Compound & Symmetry & Theory & E$_{form}$ [eV/atom] \\
\hline
tetragonal InFeNb$_{2}$ & P4/mmm, No. 123 & r²SCAN & 0.00 \\
trigonal Bi$_{2}$PuLi$_{2}$Na & P$\bar{3}$m1, No. 164 & r2SCAN+rVV10 & -0.67 \\
Cs2Cu3TiF12 & P21/c & r²SCAN & -2.70 \\
orthorhombic In$_{2}$Cu$_{3}$Ni$_{3}$ & Pmmm, No. 47 & r²SCAN & -0.04 \\
orthorhombic Sn$_{4}$RhCoCa$_{2}$ & Amm2, No. 38 & r²SCAN & -0.50 \\
CaAsO3 & P-1 & r²SCAN & -2.31 \\
CsGeClF2 & P21/m & r2SCAN+rVV10 & -2.31 \\
orthorhombic Zn$_{3}$LaAs$_{3}$ & Ama2, No. 40 & r²SCAN & -0.71 \\
tetragonal Rb$_{7}$O$_{2}$Cl$_{3}$ & I4/mmm, No. 139 & r2SCAN+rVV10 & -1.66 \\
triclinic C$_{19}$H$_{31}$ClN$_{2}$O & P1, No. 1 & r2SCAN+rVV10 & -0.19 \\
NbFe2Pd9 & P4/mmm & r²SCAN & -0.26 \\
KNaNp2Br8 & P-1 & r2SCAN+U & -1.91 \\
monoclinic CeCsI$_{4}$ & C2/c, No. 15 & r2SCAN+U & -1.71 \\
CaY & R-3m & r²SCAN & 0.04 \\
rhombohedral CrMo$_{7}$ & R$\bar{3}$m, No. 166 & r²SCAN & 0.06 \\
Ca2Au6Si & Fm-3m & r²SCAN & -0.54 \\
Ag4Ni3Sb2O10 & C2/m & r2SCAN+U & -1.13 \\
tetragonal Sn$_{4}$MoMg & I4/mcm, No. 140 & r²SCAN & 0.01 \\
tetragonal GaBe$_{2}$CuTe$_{4}$ & I$\bar{4}$2m, No. 121 & r2SCAN+rVV10 & -0.37 \\
cubic Al$_{16}$Ru$_{7}$Sc$_{6}$ & Fm$\bar{3}$m, No. 225 & r²SCAN & -0.71 \\
monoclinic La$_{4}$NBr$_{5}$ & C2/m, No. 12 & r2SCAN+rVV10 & -1.96 \\
Rb5CrCl8 & Cmmm & r2SCAN+U+rVV10 & -1.98 \\
NaMgAlH6 & P42nm & r²SCAN & -0.19 \\
YMg14Si & Amm2 & r²SCAN & -0.01 \\